Calculated properties

formula & space group & system & theory & result \\
\hline
Sc3Mn2IrSnGe2 & Amm2 & - & DFT (PBEsol) & average DOS within approximately ±0.2 eV of the Fermi level 0.713 states/eV per atom; electron spin polarization in an energy window around E$_F$ -33.26 %; largest local magnetic moment (spin contribution) 2.580 Bohr magnetons \\
tetragonal Sc$_5$In$_4$Ge & P4/mmm & -1.5% (110) biaxial strain & r2SCAN meta-GGA & average DOS within approximately ±0.2 eV of the Fermi level 0.930 states/eV per atom; strain energy per atom 4.512 meV per atom; mean in-plane stress (negative in compression) -2.319 GPa \\
tetragonal Ni$_2$CuAl & P4/mmm & - & HSE06 hybrid DFT & average DOS within approximately ±0.2 eV of the Fermi level 0.176 states/eV per atom; average electron speed at the Fermi level 6.428 10⁵ m/s; G$_{VRH}$ 78.86 GPa; polycrystalline Young's modulus (Hill) 205.6 GPa; elastic stiffness coefficient c$_{11}$ 258.0 GPa; elastic stiffness coefficient c$_{12}$ 104.7 GPa \\
tetragonal Mg$_4$ZnGa & P4/mmm & ε_[100] = -1.5%, uniaxial & SCAN+rVV10 & average DOS within approximately ±0.2 eV of the Fermi level 0.367 states/eV per atom \\
rhombohedral SbGaSeTe$_2$ & R3m & under 1 GPa & DFT-LDA & average DOS within approximately ±0.2 eV of the Fermi level 0.219 states/eV per atom \\
orthorhombic PtB & Cmcm & - & HSE06 hybrid DFT & average DOS within approximately ±0.2 eV of the Fermi level 0.268 states/eV per atom; average electron speed at the Fermi level 7.346 10⁵ m/s \\
trigonal ScCu$_3$P$_2$ & P-3m1 & - & r2SCAN+rVV10+SOC & average DOS within approximately ±0.2 eV of the Fermi level 0.080 states/eV per atom \\
Ta2Pd & I4/mcm & on the lattice of Ta2Ni & rVV10 & average DOS within approximately ±0.2 eV of the Fermi level 0.947 states/eV per atom \\